Crystal, Symmetry, Method, Result
LaIr₃AuB, "P6/mmm, #191", DFT-r2SCAN, Bader partial charge averaged over La sites 1.70 e; Bader partial charge averaged over Ir sites -0.47 e; Bader partial charge averaged over Au sites -0.47 e; Bader partial charge averaged over B sites 0.18 e
Sr₂PtAgAl₄, "Amm2, #38", DFT-r2SCAN, Bader partial charge averaged over Sr sites 1.34 e; Bader partial charge averaged over Pt sites -3.89 e; Bader partial charge averaged over Ag sites -2.38 e; Bader partial charge averaged over Al sites 0.90 e
K₂PuCl₅, "Pnma, #62", r2SCAN+U, Bader partial charge averaged over K sites 0.87 e; Bader partial charge averaged over Pu sites 2.08 e; Bader partial charge averaged over Cl sites -0.76 e
Co₂ZnAl, "Fm3̄m, #225", DFT-r2SCAN, Bader partial charge averaged over Co sites -1.00 e; Bader partial charge averaged over Zn sites 0.12 e; Bader partial charge averaged over Al sites 1.89 e
Li4MgPt2Al, P-4m2, DFT-r2SCAN, Bader partial charge averaged over Li sites 0.84 e; Bader partial charge averaged over Mg sites 1.42 e; Bader partial charge averaged over Pt sites -3.16 e; Bader partial charge averaged over Al sites 1.53 e
YScC, C2/m, r2SCAN+rVV10, Bader partial charge averaged over Y sites 1.42 e; Bader partial charge averaged over Sc sites 1.21 e; Bader partial charge averaged over C sites -2.39 e
SrZn5, Cmcm, DFT-r2SCAN, Bader partial charge averaged over Sr sites 1.35 e; Bader partial charge averaged over Zn sites -0.27 e
Ba₂SrAg₆, "P6/mmm, #191", DFT-r2SCAN, Bader partial charge averaged over Ba sites 1.27 e; Bader partial charge averaged over Sr sites 1.41 e; Bader partial charge averaged over Ag sites -0.66 e